Calculated properties

Within r2SCAN, GaAlNAs (Pmm2) is found to have a maximum first-shell bond length around arsenic of 2.378 Å.
orthorhombic Al1 As1 Bi1 In1 (Pmm2) ((100) plane strained biaxially by -1%) was studied in PBEsol, where its maximum first-shell bond length around arsenic equals 2.654 Å and its out-of-plane strain ε_⊥ for the (100) orientation equals 0.721 %.
Within PBE, monoclinic As3 Ga1 In3 Sb1 (Pm) ((001) plane strained biaxially by -1.5%) is found to have a maximum first-shell bond length around arsenic of 2.753 Å and an out-of-plane strain ε_⊥ for the (001) orientation of 1.056 %.
orthorhombic As1 Zn1 (Pbca) was studied in PBE, where its maximum first-shell bond length around arsenic equals 2.711 Å.
Within r2SCAN, triclinic Al2 As3 Ga4 P3 (P1) (uniaxially strained by -1% along [010]) is found to have a maximum first-shell bond length around arsenic of 2.452 Å and an average lateral strain of 0.227 %.
Within r2SCAN, orthorhombic Al1 As2 B1 (I212121) (uniaxially strained by -2% along [001]) is found to have a maximum first-shell bond length around arsenic of 2.138 Å and an average lateral strain of 0.560 %.
Within PBE, orthorhombic As2 Ga3 P1 (Imm2) (uniaxially strained by -2.25% along [001]) is found to have a maximum first-shell bond length around arsenic of 2.480 Å and an average lateral strain of 0.694 %.
Within PBE, monoclinic Al2 As2 Ga1 P1 (Cm) (uniaxially strained by +1.2% along [100]) is found to have a maximum first-shell bond length around arsenic of 2.504 Å and an average lateral strain of -0.236 %.
orthorhombic As4 Ba4 Mg1 Zn1 (I222) ((001) plane strained biaxially by -0.75%) was studied in PBE, where its maximum first-shell bond length around arsenic equals 2.685 Å and its out-of-plane strain ε_⊥ for the (001) orientation equals 0.484 %.
Within PBEsol, orthorhombic Al1 As1 In2 P2 (Imm2) is found to have a maximum first-shell bond length around arsenic of 2.630 Å.
orthorhombic Al3 As4 Ga1 (Amm2) was studied in PBEsol, where its maximum first-shell bond length around arsenic equals 2.460 Å.
Within r2SCAN, orthorhombic Al2 As5 B2 Ga1 (Imm2) (uniaxially strained by -3% along [100]) is found to have a maximum first-shell bond length around arsenic of 2.401 Å and an average lateral strain of 0.547 %.